DFT results

A Si substitutional on Ge (Si_Ge) in iron germanide (Fe3Ge) (Fm-3m) (1 in 8) was studied in PBEsol (remark: doubtful), where its total magnetic moment per cell equals 40.74 μB.
Within HISS, the (11-20) surface of lead manganese chloride (PbMn2Cl6) (P-31m) (6.4 Å film) is found to have a computed band gap Eg of 5.0 eV.
A Si substitutional on Al (Si_Al) (site 1 of 4) in intermetallic NiCu5Al4 (P3m1) (25% Si) was studied in WC (remark: doubtful), where its total magnetic moment per cell equals 0.000 μB and its maximum site-projected spin moment equals 0.000 μB.
Within HSE06, the (11-20) surface of intermetallic Pd2Ni2AgIn5 (P3m1) (4.4 Å film) is found to have a computed band gap Eg of 0.0 eV.
hafnium zirconium silicide (HfZrSi4) (P-1) was studied in WC (remark: doubtful: it includes the strain energy of another functional's geometry), where its HfSi2–ZrSi2 mixing energy (Cmcm endmembers as reference) equals -0.858 meV atom⁻¹.
ScGeTe3 (P21/m) was studied in TM (remark: doubtful: it includes the strain energy of another functional's geometry), where its formation enthalpy equals -0.6 eV per atom.
The (110) surface of Zr5Zn (P4/mmm) (8.9 Å film) was studied in PBEsol, where its WF equals 4.0 eV.
Within PET-OMAD-S (machine-learned potential), intermetallic Sc5ZrRu6 (Immm) is found to have a polycrystalline shear modulus in the Voigt-Reuss-Hill approximation of 54.90 GPa, a Hill-averaged Young's modulus of 146.4 GPa, a Hill-averaged Poisson ratio of 0.333, a vL (polycrystal) of 5.238 km s⁻¹, a polycrystalline transverse sound velocity of 2.622 km s⁻¹ and a ΘD (elastic) of 347.6 K.
Within rigid-ion Morse (force field), strontium zinc oxide (SrZn4O5) (C2/m) is found to have a bulk elastic modulus of 108 GPa.
An Ag substitutional on Sn (Ag_Sn) in tin titanium oxide (SnTiO3) (Pm) (1 in 6) was studied in LDA (remark: doubtful: it includes the strain energy of another functional's geometry), where its substitution energy equals 2.4 eV.
Within r2SCAN+rVV10, a Fe substitutional on Ge (Fe_Ge) in alpha-GeSe (Pnma) (1 in 16) is found to have a total magnetic moment per cell of 4 μB and a maximum site-projected spin moment of 3.374 μB.
A neutral Pd monovacancy (V_Pd) in intermetallic PtPd6Cu (Fm-3m) (32-atom cell) was studied in v2-sregTM, where its density of states within about 0.4 eV of the Fermi energy equals 1.354 states/eV per atom.
A Zr substitutional on Th (Zr_Th) (8-fold site) in intermetallic Th5Pb3 (P63/mcm) (1 in 20) was studied in r2SCAN+SOC (remark: doubtful: it includes the strain energy of another functional's geometry), where its substitution energy equals 0.2 eV.
The (10-10) surface of Ba2NiF6 (P-3m1) (9.9 Å film) was studied in PET-OMat-S (machine-learned potential), where its surface energy σ equals 0.6 J/m².
intermetallic Ni7PdCu4Sn4 (Pmmm) was studied in optB86b-vdW (remark: doubtful: it includes the strain energy of another functional's geometry), where its formation enthalpy equals -0.1 eV per atom.
Within LDA, the (11-20) surface of rubidium zinc phosphide (RbZnP) (P63/mmc) (8.1 Å film) (remark: doubtful: it includes the strain energy of another functional's geometry) is found to have a surface energy σ of 0.6 J/m².